Computed values

## amorphous HfO₂ with 6.7 OH per 100 Å² of surface, reaction O-H* + HfCp(OMe)3 → O-Hf(OMe)3* + CpH (HfCp(OMe)3 = (cyclopentadienyl)trimethoxohafnium) at a full inhibitor layer of acetic acid (bound by AcOH + OH* → C2H3O2* + H2O; 6.7 per nm²), less one molecule per cell,, slab cell with a surface area of 1.19 nm²
optB88-vdW//r2SCAN+rVV10 results
remark: not checked against measurements; a surface atom is drawn up, over an unknown barrier; one patch of a glass that a learned potential made
reaction energy (from the separated reactants to the adsorbed products): -0.83 eV
reaction energy (from the separated reactants to the separated products): -0.58 eV